DFT results

When the gas-phase dissociation MoO2Cl2(py) → MoO2Cl2 + pyridine (py: pyridine) is calculated with r²SCAN-D4//ωB97X-D3(BJ) (remark: not checked against measurements), the bond dissociation energy at 0 K is 0.79 eV.
When the gas-phase dissociation BH(OMe) → BH + OCH3 is calculated with r²SCAN-D4//ωB97X-D3(BJ) (remark: not checked against measurements), the bond dissociation energy at 0 K is 5.38 eV.
We ran ωB97M-V//ωB97X-D3(BJ) on the dissociation of gaseous N(OH) into N and OH (remark: not checked against measurements) and found that its bond dissociation energy at 0 K is 3.14 eV.
We ran r²SCAN-D4//ωB97X-D3(BJ) on the dissociation of SiHClBr2 into SiHBr2 and Cl in the gas phase (remark: not checked against measurements) and found that its bond dissociation energy at 0 K is 4.49 eV.
When the dissociation of CoCl2 into CoCl and Cl in the gas phase is calculated with PBE0-D3(BJ)//ωB97X-D3(BJ) (remark: not checked against measurements), the bond dissociation energy at 0 K is 4.25 eV.
When the dissociation of RuI2(CO)2 into RuI(CO)2 and I in the gas phase is calculated with B2GP-PLYP-D3(BJ)//ωB97X-D3(BJ) (remark: not checked against measurements), the bond dissociation energy at 0 K is 2.27 eV.
We ran B2GP-PLYP-D3(BJ)//ωB97X-D3(BJ) on the gas-phase dissociation GeH3(NHtBu) → GeH3 + NHtBu (remark: not checked against measurements) and found that its bond dissociation energy at 0 K is 3.35 eV.
We ran PBE0-D3(BJ)//ωB97X-D3(BJ) on RuO2(OH)(g) dissociating to RuO2(g) and OH(g) (remark: not checked against measurements) and found that its bond dissociation energy at 0 K is 3.25 eV.
When the dissociation of TaOCl into TaO and Cl in the gas phase is calculated with B2GP-PLYP-D3(BJ)//ωB97X-D3(BJ) (remark: not checked against measurements; a ground state's spin is unsure; lacks the spin-orbit correction), the bond dissociation energy at 0 K is 4.49 eV.
We ran ωB97M-V//ωB97X-D3(BJ) on the dissociation of AlH(OH) into Al(OH) and H in the gas phase (remark: not checked against measurements) and found that its bond dissociation energy at 0 K is 1.30 eV.
We ran B2GP-PLYP-D3(BJ)//ωB97X-D3(BJ) on the gas-phase dissociation WO2H2 → WO2H + H (remark: not checked against measurements) and found that its bond dissociation energy at 0 K is 3.42 eV.
We ran r²SCAN-D4//ωB97X-D3(BJ) on the dissociation of MgBr(OH) into Mg(OH) and Br in the gas phase (remark: not checked against measurements) and found that its bond dissociation energy at 0 K is 4.15 eV.
We ran PBE0-D3(BJ)//ωB97X-D3(BJ) on the gas-phase dissociation MoO2MeCl → Mo(O)MeCl + O (remark: not checked against measurements) and found that its bond dissociation energy at 0 K is 6.20 eV.
We ran ωB97M-V//ωB97X-D3(BJ) on the gas-phase dissociation thd → (CH3)3CC(O)CHCO + tBu (parent molecule: the neutral radical of the 2,2,6,6-tetramethyl-3,5-heptanedionato ligand) (remark: not checked against measurements) and found that its bond dissociation energy at 0 K is 0.87 eV.
When the gas-phase dissociation GeMeEt → GeEt + CH3 is calculated with ωB97M-V//ωB97X-D3(BJ) (remark: not checked against measurements), the bond dissociation energy at 0 K is 2.74 eV.
We ran ωB97M-V//ωB97X-D3(BJ) on the gas-phase dissociation ZrCpCl2 → ZrCl2 + Cp (remark: not checked against measurements) and found that its bond dissociation energy at 0 K is 4.80 eV.
When InCl3(AsH3)(g) dissociating to InCl3(g) and AsH3(g) is calculated with r²SCAN-D4//ωB97X-D3(BJ) (remark: not checked against measurements), the bond dissociation energy at 0 K is 0.58 eV.
We ran B2GP-PLYP-D3(BJ)//ωB97X-D3(BJ) on the gas-phase dissociation GaMe2(NMe3) → GaMe2 + NMe3 (remark: not checked against measurements) and found that its bond dissociation energy at 0 K is 0.80 eV.
When the gas-phase dissociation HfCl(NMe2) → Hf(NMe2) + Cl is calculated with PBE0-D3(BJ)//ωB97X-D3(BJ) (remark: not checked against measurements; the spin-orbit correction may lower a closed shell slightly too much), the bond dissociation energy at 0 K is 5.17 eV.
When the gas-phase dissociation ZnCl2(thf) → ZnCl(thf) + Cl (thf: tetrahydrofuran) is calculated with B2GP-PLYP-D3(BJ)//ωB97X-D3(BJ) (remark: not checked against measurements), the bond dissociation energy at 0 K is 4.60 eV.
When the dissociation of NbH3 into NbH2 and H in the gas phase is calculated with CCSD(T)//ωB97X-D3(BJ) (remark: not checked against measurements; a structure keeps a stray imaginary mode), the bond dissociation energy at 0 K is 2.73 eV.
When the gas-phase dissociation Ni(CO)2(NMe3) → Ni(CO)(NMe3) + CO is calculated with ωB97M-V//ωB97X-D3(BJ) (remark: not checked against measurements), the bond dissociation energy at 0 K is 1.06 eV.
When the gas-phase dissociation Rh(OMe) → Rh + OCH3 is calculated with ωB97M-V//ωB97X-D3(BJ) (remark: not checked against measurements; a ground state's spin is unsure; an atom's spin-orbit lowering may be too small), the bond dissociation energy at 0 K is 2.67 eV.
We ran r²SCAN-D4//ωB97X-D3(BJ) on the dissociation of MgH(NH2) into Mg(NH2) and H in the gas phase (remark: not checked against measurements) and found that its bond dissociation energy at 0 K is 2.85 eV.